DFT results

- RbICl6 [#12], Br_Cl defect (site 1 of 2), substitution level 1/24: LDA (remark: doubtful: it includes the strain energy of another functional's geometry) substitution energy 0.05 eV
- Mg2Al2Se5 [P-3m1], In substituting for Al, 1 in 8: rev-vdW-DF2 substitution energy 0.96 eV
- Ti2CoCu [#99], Sc_Ti defect (next to 2 Co, 4 Cu and 8 Ti), substitution level 1/16: GGA-PBEsol substitution energy 0.43 eV
- InAl3As2Sb2 [#156], Ge_As defect (next to 4 Al), substitution level 1/8: LAK (remark: doubtful: it includes the strain energy of another functional's geometry) substitution energy 1.23 eV
- TaW2MoP4 [P3m1], Sb substituting for P (next to 3 Mo and 3 W), 1 in 16: PET-MAD-S 1.6 (machine-learned potential) substitution energy 2.81 eV
- A15 Nb3Te, Mg_Nb defect, substitution level 1/24: r²SCAN substitution energy 1.56 eV
- CsCl-type CoGa, Sn_Co defect, substitution level 1/16: N12 substitution energy 3.44 eV
- Au3Ag2Bi3 [#193], Cd_Ag defect, substitution level 1/8: HSE substitution energy -0.16 eV
- Ti2Si3C5 [#44], N_C defect (next to 4 Si), substitution level 1/25: r²SCAN substitution energy -1.48 eV
- ZrRhPdAu [#47], Co_Pd defect, substitution level 1/8: r²SCAN substitution energy 0.97 eV
- HfTi2NbN4 [Cmmm], B substituting for N (next to 2 Hf, 2 Nb and 2 Ti), 1 in 16: r²SCAN+SOC (remark: doubtful: it includes the strain energy of another functional's geometry) substitution energy 1.97 eV
- HfZrAsP [P-6m2], Cl substituting for P, 1 in 8: r²SCAN+SOC (remark: doubtful: it includes the strain energy of another functional's geometry) substitution energy 2.11 eV
- Ge2BiSb3Te8 [#8], Pb_Sb defect (site 2 of 3), substitution level 1/9: r²SCAN (remark: doubtful: it includes the strain energy of another functional's geometry) substitution energy -0.56 eV
- Ca2Zn4Ga3Si [#115], In_Zn defect (site 3 of 3), substitution level 1/12: PET-OMat-S (machine-learned potential) substitution energy 0.41 eV
- Co21B6Sn2 [Fm-3m], Pt substituting for Co (12-fold site), 1 in 21: LDA (remark: doubtful: it includes the strain energy of another functional's geometry) substitution energy 0.03 eV
- MgYSc4Se8 [#160], S_Se defect (next to 1 Mg and 3 Sc), substitution level 1/16: r²SCAN+SOC (remark: doubtful: it includes the strain energy of another functional's geometry) substitution energy -0.34 eV
- Y3Rh9Sn3Si2 [#189], Lu_Y defect, substitution level 1/6: r²SCAN+SOC (remark: doubtful: it includes the strain energy of another functional's geometry) substitution energy -0.03 eV
- Hf2Si [#140], Nb_Hf defect, substitution level 1/16: GGA-PBEsol substitution energy 0.17 eV
- Zr6FeSb2 [P31m], Ta substituting for Zr (14-fold site), 1 in 18: GGA-PBEsol substitution energy 0.44 eV
- Ba5Bi2O2 [P4/mmm], Se substituting for Bi (12-fold site), 1 in 8: MACE-MPA-0 (machine-learned potential) substitution energy -1.18 eV
- Ga2Al2P3Sb [Pm], Se substituting for Sb, 1 in 4: SCAN (remark: doubtful: it includes the strain energy of another functional's geometry) substitution energy -0.20 eV
- La7Ni16 [#42], Co_Ni defect (6-fold site), substitution level 1/32: r²SCAN substitution energy 0.79 eV
- chalcopyrite CuBSe<sub>2</sub>, Zn-for-B substitution, substituted fraction x = 1/8: r²SCAN substitution energy -0.91 eV
- CaIrNiP2 [#119], As_P defect, substitution level 1/10: PET-OMAD-S (machine-learned potential) substitution energy 0.68 eV